Calculated properties

crystal  symmetry  case  measured  functional  theoretical energy gap [eV]
rhombohedral NiPd  R-3m  -  -  PW91  0.00
monoclinic ordered CoGe0.5Si0.5  P21  -  -  PW91  0.00
tetragonal TaVC2  P4/mmm  (110) surface, 8.7 Å slab  -  DFT-PBE  0.00
Ta2O5  Cmmm  (010) surface, 13.1 Å film  bulk Ta2O5 (phase not stated): band gap 4.0 eV (approximate)  HSE06@PBE  2.79
monoclinic copper(II) fluoride  -  (010) surface, 4.6 Å slab  -  r2SCAN+D3(BJ)  0.00
MgS  P63mc  -  -  HSE06@PBE  4.64
tetragonal hafnium oxide  -  (100) surface, 3.6 Å slab  bulk HfO2 (phase not stated): band gap 5.5 eV (bulk)  DFT-PBEsol  3.87
rhombohedral Bi2S3 (bismuth sulfide)  R-3m  two-dimensional structure, 2 layers thick  bulk Bi2S3 (Pnma): band gap 1.3 eV (298 K)  GLLB-SC  1.78
rhombohedral YTaC2  R-3m  (11-20) surface, 9.7 Å slab  -  DFT-r2SCAN  0.00
orthorhombic antimony selenide  -  two-dimensional structure, 1L  bulk Sb2Se3 (orthorhombic, Pnma): band gap 1.2 eV (0 K, approximate)  DFT (LDA)  0.71
NbMoS3Se  Cm  -  -  DFT (LDA)  0.00
orthorhombic NaSi2N3  Cmc21  (110) surface, 14.3 Å slab  -  HSE06@PBE  4.33